Computed values

With rev-vdW-DF2, we obtain for the band of the Ge-B stretch of BH2 bonded to Ge and Si (mixed with the bend of SiH bonded to B and two Si; one mode per cell) at the reacting site after the step BH3(g) → BH2* + H* (at the two atoms of one dimer (bare Si and bare Ge)) on otherwise H-covered Si(001)-2×1 (2.4 nm² cell) (remark: the product may have lower forms) a harmonic frequency of 513 cm⁻¹.
Calculations on Ta(CH₃)₄Cl* + H* → Ta(CH₃)₃Cl* + CH₄* on Al-terminated Al₃Ta(110) with harmonic transition-state theory on optB88-vdW//rev-vdW-DF2 (remark: the same calculation in rev-vdW-DF2 missed its lab check on barriers; a lower path, on which other bonds change too, may exist) yield a log10 of the reverse rate constant in s⁻¹ at 300 °C, per site at unit coverages of -7.6.
Calculations on the aqueous cleavage of the Ge-Si bond of GeH(OH)2-SiH3 (a cluster model of SiGe) by OH⁻ (3 further explicit waters, etchant at 1 mol/L, associative path) with DLPNO-CCSD(T)/CBS//B3LYP-D4 plus ωB97M-V/SMD solvation (remark: this method missed its lab check) yield a free energy of the product complex with respect to the isolated reactants at 25 °C of -22.6 kJ mol⁻¹.
Calculations on a pair of neutral C and Ar atoms in vacuum (lowest electronic state found, spin-unrestricted) with scalar-relativistic Hartree-Fock (remark: unlike r2SCAN's) yield a net number of unpaired electrons at 0.2 Å of 2.
With transition-state theory with Eckart tunneling on PW6B95-D3(BJ)//ωB97X-D3(BJ), we obtain for the gas-phase formation of Ti(CH₃)Br₃ and Al(CH₃)₂Br from TiBr₄ and Al(CH₃)₃ via ligand exchange (remark: not checked against measurements; overstated, as the saddle lies below the reactants) a log10(k∞/cm³ molecule⁻¹ s⁻¹) at 100 °C of -13.6, a log10(k∞/cm³ molecule⁻¹ s⁻¹) at 200 °C of -13.8, a log10(k∞/cm³ molecule⁻¹ s⁻¹) at 300 °C of -13.9 and a log10(k∞/cm³ molecule⁻¹ s⁻¹) at 400 °C of -14.0.
With HSE06 at r2SCAN's lattice, we obtain for a pair made of Mg incorporated on the Si sublattice and P incorporated on the Si sublattice in beta-Si₃N₄ (charge -1, C1 symmetry, local vibrational mode: the highest of 4 found about its light atoms, mostly of atoms other than the defect's P) (remark: further local modes may be missing) a harmonic vibrational frequency of 1221 cm⁻¹.
Calculations on Ga/Mo co-substituted rutile TiO₂ (2 Ga and 1 Mo per 8 f.u., each replacing one Ti) (lowest arrangement found, stress-free, space group Imm2, the ideal rutile cell's axes a ≤ b) with LDA (remark: not checked against measurements; the cell is polar, so this may be a frozen ferroelectric's response; undoped rutile TiO2 comes out much too soft; includes local shifts around the defects) yield an ionic polarisation using formal charges of 10.9 μC/cm².
With r2SCAN + a wind-force scattering model, we obtain for the Cu solute–vacancy exchange jump into a neighboring Ir site of cubic Ir in Fm-3m, no. 225 (2.72 Å jump with fractional vector 0, 0.5, 0.5) (remark: this method missed its lab check; the calculated sign isn't robust; its sign is often wrong in transition metals) a K (= Z*w·ρ, j ∥ jump direction, negative along the electron flow) of 4 μΩ cm.
Calculations on Al-doped rutile TiO₂ with 2 Al replacing Ti and 1 O vacancy per 8 formula units (lowest arrangement found, (110) film clamped to the lattice of SnO2, space group P1, the ideal rutile cell's axes a ≤ b) with PBEsol (remark: not checked against measurements; undoped rutile TiO2 comes out much too soft; includes local shifts around the defects) yield a site-averaged Ti polar displacement δa of 0.003 Å, a site-averaged Ti polar displacement δb of 0.034 Å and a site-averaged Ti polar displacement δc of 0.093 Å.
With rev-vdW-DF2//r2SCAN+rVV10, we obtain for the etch step HF(g) → F (on 1 In) + H (on 1 As) (HF splitting its H-F bond, starting over In and As) on unpassivated In₀.₅Ga₀.₅As(110) surface (1.46 nm² cell) (remark: not checked against measurements; the alloy is an ordered stand-in) an adsorption energy E_ads before reaction (negative = exothermic) of -0.52 eV, a ΔE (separated reactants → product) of -0.44 eV and an energy of the same dissociation (from the separated reactants to its lowest product found, which may be bonded otherwise than in the equation) of -0.55 eV.
Calculations on an In atom (with a share of the trapped electrons; neighbours O at 2.24, 2.24, 2.26, 2.26 and 2.30 Å; nearest metal In at 3.07 Å; 1.87 Å from the defect) at an O vacancy (charge 0; the missing O was bonded to 3 In; nearest metals In at 1.3 Å, In at 1.9 Å, In at 2.6 Å, In at 3.6 Å and Zn at 3.8 Å) in amorphous 3:1:2 indium-gallium-zinc oxide with HSE06 on r2SCAN geometries (remark: such values missed their lab check, which had only other elements; a learned potential made the glass) yield a ¹¹⁵In C_Q of -125 MHz and a quadrupole asymmetry parameter η of 0.23.
With binary-encounter-Bethe (BEB) theory on Hartree-Fock orbitals with an ωB97M-V threshold, we obtain for gaseous TaI5 (name: tantalum pentaiodide) (remark: not checked against measurements; its ionization threshold is unsure; Hartree-Fock's electronic state may differ from DFT's) a maximum total electron ionization cross section σ_max of 29.7 Å² and an electron energy E_max at peak ionization cross section of 55 eV.
Calculations on the band of the rock of CH3 bonded to three Ru (mixed with the antisymmetric C-H stretch of CH3 bonded to three Ru; the higher in wavenumber of 2 such; one mode per cell) at the reacting site before the step Me* + H* → CH4 (earlier: CH4 dissociates at a bond to H) on bare Ru(0001) (1.0 nm² cell) with r2SCAN+rVV10 (remark: such values missed their lab check in r2SCAN+rVV10) yield a harmonic frequency of 534 cm⁻¹ and a harmonic frequency with H replaced by D of 405 cm⁻¹.
Calculations on Al(CH3)2I adsorbed on Mo(111) with optB88-vdW//rev-vdW-DF2 (remark: the same calculation in rev-vdW-DF2 missed its lab check on binding energies; some starts fell apart, so it may be short-lived) yield a Gibbs adsorption energy within the harmonic approximation at 200 °C and 10 Pa of -1.94 eV, a Gibbs adsorption energy within the harmonic approximation at 300 °C and 10 Pa of -1.64 eV and a Gibbs adsorption energy within the harmonic approximation at 400 °C and 10 Pa of -1.35 eV.
Calculations on Ga on the N site in GaN (charge +3, spin 1/2, about Cs symmetry, nucleus: Ga with 3 N at 1.89 Å, 3.38 Å from the atom with the most spin) with PBEsol on HSE06 geometries (remark: this charge is never the stable one; the isotropic part lacks core polarization) yield an isotropic hyperfine parameter a(⁶⁹Ga) of 54.8 MHz and a dipolar hyperfine coupling T(⁶⁹Ga) (A∥ = A_iso + 2T) of 8.46 MHz.
Calculations on the reaction CH3Cl(g) → CH3* + Cl* (dissociative adsorption) at two neighbouring top atoms (bare Si and bare Si) on 4H-SiC(0001) that is otherwise covered with H (0.98 nm² cell) with RPBE//r2SCAN+rVV10 (remark: r2SCAN+rVV10 missed its lab check on barriers; a spin crossing wasn't calculated; its electronic state is in doubt) yield an apparent activation energy (TS relative to the separated reactants) of 0.38 eV.
Calculations on the reaction SiH2F2* → SiHF2* + H* on Si/Ti-terminated C54-TiSi2(131) (axes a < b < c) with RPBE//rev-vdW-DF2 yield an ETS − EIS, with the adsorbed reactant as initial state of 0.05 eV and a transition-state energy referenced to the vapor-phase reactant of -0.51 eV.
With HSE06-D3(BJ)//r2SCAN+rVV10, we obtain for the reaction Al* + F* + H2(g) → AlH* + HF(g) at the added Al atom (originally bonded to 5 F) on α-AlF3(01-12) with one added AlF3 unit (1.92 nm² cell) (remark: not checked against measurements) a reaction energy of ligand uptake of 1.55 eV.
Calculations on ZrO₂:Al (Pca2₁, 6.25% cation-site substitution, 1.56% of O sites vacant for charge balance) ((001) film at -3% biaxial strain, one quasi-random Zr30Al2O63 cell, single domain, axis 1 the long one and 3 along the polarization as counted from fluorite) with r2SCAN (remark: not checked against measurements; functionals disagree widely) yield a piezoelectric constant e33 of -0.18 C/m2.
Calculations on COH(ads) → OH(ads) + C(ads) on Ni(111) with harmonic transition-state theory on RPBE//rev-vdW-DF2 yield a log10 kf(200 °C) in s⁻¹ of -7.5, a log10 kf(300 °C) in s⁻¹ of -4.0, a log10 kf(400 °C) in s⁻¹ of -1.5 and a log10 of the reverse rate constant in s⁻¹ at 300 °C, per site at unit coverages of 2.8.
Calculations on Sn incorporated on the Hf sublattice in tetragonal HfSiO₄ in I4₁/amd, no. 141 (in its lowest form at each charge) with HSEsol (remark: not checked against measurements) yield a minimum principal component of the elastic dipole tensor for q = 0 (positive = expansive) of -2.9 eV, a median of the three elastic dipole tensor eigenvalues for the defect with charge 0 (positive when the crystal tends to expand) of -2.9 eV and a largest principal value of the elastic dipole tensor in charge state 0 (positive for lattice expansion) of 0.6 eV.
With r2SCAN with spin–orbit coupling + Boltzmann transport with a constant mean free path, we obtain for D019 MgCd₃ in P6₃/mmc, no. 194 (r2SCAN structure) (remark: the same calculation in r2SCAN missed its lab check) an ordinary low-field Hall coefficient RH for B ∥ a at 295 K (negative for electrons) of 1.49 ×10⁻¹⁰ m³/C, an ordinary weak-field Hall coefficient at 295 K with the field along the c axis (negative for electron-like carriers) of 0.774 ×10⁻¹⁰ m³/C and a directional mean of the ordinary Hall coefficient for ωcτ ≪ 1 at 295 K (RH < 0 for electrons) of 1.25 ×10⁻¹⁰ m³/C.
Calculations on an O vacancy near the interface of GeO2 on Ge(001) (3.5 Å into the amorphous GeO2 from interface 2, at a site bonded to 2 Ge) with HSE06 (remark: one site in one model; this method missed its lab check) yield a disproportionation energy U_eff for 2 D^q → D^(q+1) + D^(q−1), q = +1 of -0.55 eV, a disproportionation energy U_eff for 2 D^q → D^(q+1) + D^(q−1), q = 0 of 1.92 eV and a disproportionation energy U_eff for 2 D^q → D^(q+1) + D^(q−1), q = -1 of 0.35 eV.
Calculations on B incorporated on the Mg sublattice in MgO (neutral, 1 unpaired electron, B relaxed off the site, 1e20 defects/cm³) with PBEsol (partly with r2SCAN force constants) + T-matrix and Boltzmann transport (remark: the same calculation in r2SCAN missed its lab check; leaves out scattering by the defect's spin or reorientation) yield an average phonon-defect relaxation rate 1/τ at 2 THz, mass mismatch only of 0.029 ns⁻¹, an average phonon-defect relaxation rate 1/τ at 3 THz, mass mismatch only of 0.15 ns⁻¹, an average phonon-defect relaxation rate 1/τ at 4 THz, mass mismatch only of 0.47 ns⁻¹, an average phonon-defect relaxation rate 1/τ at 6 THz, mass mismatch only of 2.4 ns⁻¹, an average phonon-defect relaxation rate 1/τ at 8 THz, mass mismatch only of 11 ns⁻¹ and an average phonon-defect relaxation rate 1/τ at 12 THz, mass mismatch only of 14 ns⁻¹.